DFT (HSE06) run on β-chromium(III) oxyhydroxide (Pmn2_1, no. 31) finished: HSE06 generalized Kohn–Sham gap underlying the G₀W₀ calculation = 4.37 eV